Calculated properties

clean TiN(100), reaction MoCl5 → MoCl4* + Cl* at a full inhibitor layer of 1-hexyne (bound by BuCCH → C6H9* + ½ H2; 5.6 per nm²), less one molecule per cell,, surface cell area 1.78 nm², p = 10 Pa / transition-state theory on optB88-vdW//r2SCAN+rVV10 (remark: not checked against measurements; from a constrained structure, not a true saddle; the inhibitors move aside, over an unknown barrier; the top may be a constrained point on the way into the layer; with estimated vibrations) / log10 of the reaction probability per collision (400 °C) 0.0
clean tungsten (110) surface, reaction C3H9Si* + H2O → C3H10OSi + H* at a full inhibitor layer of chlorotrimethylsilane (bound by SiMe3Cl → SiC3H9* + Cl*; 2.0 per nm²), surface cell area 1.48 nm² / rev-vdW-DF2//r2SCAN+rVV10 (remark: r2SCAN+rVV10 missed its lab check on layers' densities and losses; a higher saddle may lie on the way; includes a rearrangement of the surface) / activation barrier (from the adsorbed state) 0.67 eV
amorphous 1:2:1 indium-gallium-zinc oxide, O atom (bonded to 3 Ga; 3.10 Å from the defect) at an O vacancy holding one H (charge -1; as H on metal; the missing O was bonded to 1 In, 1 Ga and 1 Zn; nearest metals Ga at 1.7 Å, In at 2.1 Å, Zn at 2.5 Å, Ga at 2.9 Å and Ga at 3.1 Å) / HSE06 on r2SCAN geometries (remark: such values missed their lab check; a learned potential made the glass; it may ionize in a larger cell; metals trap two of the electrons, and in HSE06 such forms are almost never as stable as charge +1) / quadrupole coupling C_Q of ¹⁷O 4.66 MHz
amorphous indium-gallium oxide (2:1 In:Ga), O atom (of a hydroxyl; neighbours Ga at 1.97 Å (which has 4 O), In at 2.32 Å (4 O), In at 2.41 Å (6 O); H at 1.006 Å; 1.01 Å from the defect) at interstitial H (charge -1; as a hydroxyl; nearest metals Ga at 2.4 Å, In at 2.4 Å, Ga at 2.4 Å, In at 2.7 Å and Ga at 2.7 Å) / LAK on r2SCAN geometries (remark: such values missed their lab check; a learned potential made the glass; the structure isn't a minimum in HSE06; metals trap two of the electrons, and in HSE06 such forms are almost never as stable as charge +1) / quadrupole coupling C_Q of ¹⁷O -4.09 MHz / field-gradient asymmetry η 0.67
monoclinic zirconia, substitutional iridium on the zirconium site (Ir_Zr), lowest-energy structure taken separately for each charge / DFT (r2SCAN) (remark: the spin is unsure; not checked against measurements) / relaxation volume (charge +1, Fermi level at the valence band top) -1.0 Å³ / relaxation volume (charge +1, Fermi level at the conduction band bottom) -0.9 Å³
B-doped Rh(111) (one substitutional dopant, site 2.2 Å below the surface), B displaced from the lattice site after relaxation / r2SCAN+rVV10 on rescaled rev-vdW-DF2 geometries (remark: the same calculation in rev-vdW-DF2 missed its lab check on pure metals; the slab may have a lower magnetic state) / substitution energy (B taken from gaseous BH3 minus 3/2 H2, Rh returned to solid Rh) -0.37 eV / segregation energy (from the like site 4.3 Å deep, negative if this site is favored) -0.63 eV
the gas-phase reaction Hf(N(CH3)2)4 + SiH(NH2)3 → HfH(N(CH3)2)3 + Si(NH2)3(N(CH3)2), second reactant: a molecular model of a hydride on nitride; surface modeled: silicon nitride / ωB97X-D3(BJ) / Hf-H distance (new bond in the first product) 1.90 Å / Hf-H Mayer bond order (new bond in the first product) 0.98 / Hirshfeld charge on the Hf in the first product 0.61 e / Si-N distance (new bond in the second product) 1.72 Å / Si-N Mayer bond order (new bond in the second product) 1.11 / Hirshfeld charge on the Si in the second product 0.47 e
iridium (Ir) (Fm3̄m), free-standing wire, 0.57 nm across and running along [111],, 12-atom repeat unit / DFT (r2SCAN) (remark: magnetic here, unlike the bulk, perhaps spuriously; functionals differ widely on its moments) / density of states at the Fermi level 0.950 states/(eV atom)
clean ruthenium (0001) surface, reaction EtI → C2H4* + I* + H* (in which further bonds part too; EtI = iodoethane), surface cell area 1.01 nm² / r2SCAN+rVV10 (remark: a structure isn't fully relaxed; its electronic state is in doubt) / C-H distance at the transition state (a bond that the reaction breaks) 1.17 Å / lower bound on the transition state's imaginary frequency 108 cm-1 / zero-point correction to the transition-state energy (relative to the separated reactants) -0.13 eV
AlN, layered hexagonal, buckling suppressed by constraint, B dopant on 12.5% of cation sites, unstressed, disorder represented by a single Al₄₂B₆N₄₈ quasirandom cell / DFT (r2SCAN) (remark: not checked against measurements) / lattice constant a 3.155 Å / lattice constant c 4.432 Å
SrTiO₃ (perovskite, 4 f.u.) with 1 Mg-for-Ti and 2 Nb-for-Ti substitutions, zero-stress geometry in P1, lowest-energy atomic arrangement found, axes chosen so that apc ≤ bpc ≤ cpc / PBEsol on r2SCAN+rVV10 geometries (remark: not checked against measurements) / mean Born effective charge of Sr along a 2.55 e / mean Born effective charge of Sr along b 2.55 e / mean Born effective charge of Sr along c 2.58 e / mean Born effective charge of Nb along a 6.78 e / mean Born effective charge of Nb along b 6.75 e / mean Born effective charge of Nb along c 6.76 e
low-density non-crystalline InGaZnO₄ (mass density 5.53 g/cm³), O atom (bonded to 1 In, 1 Ga and 1 Zn at 1.83 to 2.14 Å), defect-free, melt-quenched sample 8 / LAK on r2SCAN geometries (remark: such values missed their lab check; a learned potential made the glass) / quadrupole coupling C_Q of ¹⁷O 4.98 MHz
atomic H adsorbed on Pt(111), with a quarter layer of O in fcc hollows (2×2), coverage of 0.94 nm⁻² / RPBE / shortest bond from adsorbate H to surface Pt 1.56 Å
elementary step Al(C₂H₅)₃Cl* → Al(C₂H₅)₂Cl* + C₂H₅* on NiAl(110) with mixed Al/Ni termination / harmonic transition-state theory on optB88-vdW//rev-vdW-DF2 (remark: the same calculation in rev-vdW-DF2 missed its lab check on barriers) / log10 of the forward rate constant in s⁻¹ (200 °C) 8.3 / log10 of the forward rate constant in s⁻¹ (300 °C) 9.2 / log10 of the forward rate constant in s⁻¹ (400 °C) 9.8 / log10 of the backward rate constant in s⁻¹ (300 °C, per site at unit coverages) 4.6
two-atom system of uncharged Be and Ga in free space, μ < 0 if Ga is δ−, lowest-energy electronic solution found / scalar-relativistic r2SCAN / dipole moment (0.8 Å apart) 0.44 D / dipole moment (0.9 Å apart) 0.55 D / dipole moment (1 Å apart) 0.62 D / dipole moment (1.1 Å apart) 0.61 D / dipole moment (1.2 Å apart) 0.48 D / dipole moment (1.3 Å apart) 0.29 D
two-atom system of uncharged He and Cs in free space, lowest electronic state found, classical scattering, repulsive part of the potential, vs. center-of-mass energy / scalar-relativistic CCSD(T) (remark: not checked against measurements) / momentum-transfer cross section (at 100 eV) 2.07 Å² / momentum-transfer cross section (at 300 eV) 1.01 Å² / momentum-transfer cross section (at 1000 eV) 0.393 Å²
OH-covered a-SiO₂ with 4.1 OH nm⁻², reaction O-H* + SiHMe(OEt)2 → O-SiHMe(OEt)* + EtOH (first ligand exchange), 1.45 nm² supercell / transition-state theory on rev-vdW-DF2//r2SCAN+rVV10 (remark: r2SCAN+rVV10 missed its lab check on barriers; one patch of a glass that a learned potential made) / log10 of the rate constant of crossing the barrier in s⁻¹ (from the adsorbed state, 100 °C) -1.9 / log10 of the rate constant of crossing the barrier in s⁻¹ (from the adsorbed state, 200 °C) 1.2 / log10 of the rate constant of crossing the barrier in s⁻¹ (from the adsorbed state, 300 °C) 3.2 / log10 of the rate constant of crossing the barrier in s⁻¹ (from the adsorbed state, 400 °C) 4.6
gas-phase dissociation CH2NHMe → NHMe + CH2, parent molecule: methylaminomethyl radical / ωB97M-V//ωB97X-D3(BJ) (remark: not checked against measurements) / bond dissociation energy at 0 K 4.27 eV
AlIr (Pm3̄m), substitutional titanium on the iridium site (Ti_Ir) / RPBE + defect scattering theory (remark: not checked against measurements; may not be converged with the cell's size; spin-orbit coupling would change it; the functionals differ widely) / residual resistivity in the dilute limit 13.7 μΩ cm per at.%
the gas-phase reaction cyclo[C(CH3)(SiCl3)CHCHCHCH] → cyclo[C(SiCl3)CHCHCHCH] + CH3 / a collision-limit estimate on PBE0-D3(BJ) with Lindemann falloff (remark: not checked against measurements) / log10 of an upper bound on the rate constant in s⁻¹ (300 °C, in 100 Pa of N2) -7.0
antiparallel BL HfSe₂ in the AbC AcB → AbC BaC sliding transition, compressive normal stress of 8 GPa across the layers, letters run bottom to top, capital letters denote anions / DFT (LDA) (remark: the same calculation in r2SCAN+rVV10 missed its lab check) / width of a shear domain wall (Frenkel-Kontorova model) 2.11 nm
amorphous In-Ga-Zn oxide (In:Ga:Zn = 2:1:1), O atom (bonded to 2 In, 1 Ga and 1 Zn; 2.55 Å from the defect) at an O vacancy holding two H (charge +2; as one H on metal and a hydroxyl; the missing O was bonded to 2 Ga and 1 Zn; nearest metals Ga at 1.8 Å, Ga at 1.9 Å, Zn at 2.1 Å, Ga at 2.5 Å and Ga at 3.7 Å) / LAK on r2SCAN geometries (remark: such values missed their lab check; a learned potential made the glass) / quadrupole coupling C_Q of ¹⁷O 3.87 MHz
Si dangling bond back-bonded to two Si and one O near the interface of the HfO₂/SiO₂/Si(001) stack, 0.6 Å into the Si from interface 1, the upper (001) face of Si against SiO2, total charge 0, reaction: Si-H + H′2 → Si-H′ + HH′ / RPBE (remark: one path at one site in one model; more than one step, with one saddle converged; the same calculation in HSE06 missed its lab check) / forward barrier 1.69 eV / reverse barrier 2.21 eV
interstitial C at an asymmetric Σ75 (3 4̄ 0)/(2 1̄1 10) GB in fcc Cu, 52.2°, 70 sites prescreened with a machine-learned potential, this one at rank 37 from the most stable, 1.04 solute atoms per square nanometre / LAK + Landauer transport (remark: the same calculation in r2SCAN missed its lab check on pure metals' clean boundaries; may depend on the cell's size; may not be converged) / specific resistance added to the clean boundary's 0.085 fΩ m² / specific resistance 0.287 fΩ m² / mean electron reflection probability 25.1 % / Landauer conductance per area 0.8740 ×10¹⁵ S/m²